DFT results

At the rev-vdW-DF2//r2SCAN+rVV10 level, the removal of one surface atom as GeI2(g) on I/Ge(100), coverage 1.6 I nm⁻², adsorbed on the clean p(2×2) buckled-dimer reconstruction (lateral cell area of 1.28 nm²) (remark: not checked against measurements; an upper bound) shows a removal energy (at the easiest site found, with any ligands taken from the surface) of 3.25 eV. According to HSE06//r2SCAN+rVV10, the removal of one surface atom as NH3(g) on 5.3 nm⁻² HCl adsorbed on β-Si3N4(0001) with 6.0 nm⁻² OH and 6.0 nm⁻² NH (lateral cell area of 1.50 nm²) (remark: not checked against measurements; a rebuilt layer, which a real surface needn't reach; an upper bound; the starting surface has a lower form) has a removal energy (at the easiest site found, with any ligands taken from the surface) of 1.94 eV. At the r2SCAN+rVV10 level, the removal of one surface atom as SiI(g) on I-exchanged Si(110):H (one H per top Si atom) with 9.6 H per nm² converted to I (lateral cell area of 1.25 nm²) (remark: not checked against measurements; a rebuilt layer, which a real surface needn't reach; an upper bound) shows a removal energy (at the easiest site found, with any ligands taken from the surface) of 4.84 eV. At the HSE06//r2SCAN+rVV10 level, the removal of one surface atom as AsBr3(g) on initially clean GaAs(110) with 6.7 adsorbed HBr molecules per nm² (lateral cell area of 1.35 nm²) (remark: not checked against measurements; a rebuilt layer, which a real surface needn't reach; an upper bound) shows a removal energy (at the easiest site found, with any ligands taken from the surface) of 3.54 eV. According to r2SCAN+rVV10, the removal of one surface atom as CI4(g) on 4H-SiC(0001), with one H on each top Si atom, after replacing 9.2 H per nm² by I (0.98 nm² cell) (remark: not checked against measurements; a rebuilt layer, which a real surface needn't reach; an upper bound; on the hexagonally stacked one of this polytype's two terraces) has a removal energy (at the easiest site found, with any ligands taken from the surface) of 7.00 eV.